{"formula": "reaction Ru(C2H5)Cp(CO)* → Ru(C2H5)(CO)* + (Cp)* on Ru(0001)", "xc": "harmonic transition-state theory on optB88-vdW//rev-vdW-DF2", "remark": "the same calculation in rev-vdW-DF2 missed its lab check on barriers; DFT didn't follow the whole path", "log10 k_f(200 °C) in s⁻¹": 8.5, "log10 k_f(300 °C) in s⁻¹": 9.4, "log10 k_f(400 °C) in s⁻¹": 10.1, "log10 of the reverse rate coefficient in s⁻¹ per surface site at 300 °C, for unit coverages of the reacting species": 2.1}
{"formula": "adsorbate reaction HI* + O* ⟶ OH* + I* on the (111) surface of molybdenum", "xc": "harmonic transition-state theory on r2SCAN+rVV10//rev-vdW-DF2", "remark": "the same calculation in rev-vdW-DF2 missed its lab check on barriers", "log10 of the forward rate constant in s⁻¹ at 200 °C, per site at unit coverages": 8.4, "log10 of the forward rate constant in s⁻¹ at 300 °C, per site at unit coverages": 9.2, "log10 of the forward rate constant in s⁻¹ at 400 °C, per site at unit coverages": 9.7, "log10 of the reverse rate coefficient in s⁻¹ per surface site at 300 °C, for unit coverages of the reacting species": -7.5}
{"formula": "the reaction CH2CHCHCH2* + O* → CH2CHCHCH* + OH* on Rh(111)", "xc": "harmonic transition-state theory on rev-vdW-DF2", "remark": "this method missed its lab check on barriers", "log10 of the forward rate constant in s⁻¹ at 200 °C, per site at unit coverages": -0.1, "log10 of the forward rate constant in s⁻¹ at 300 °C, per site at unit coverages": 2.2, "log10 of the forward rate constant in s⁻¹ at 400 °C, per site at unit coverages": 3.9, "log10 of the reverse rate coefficient in s⁻¹ per surface site at 300 °C, for unit coverages of the reacting species": 3.4}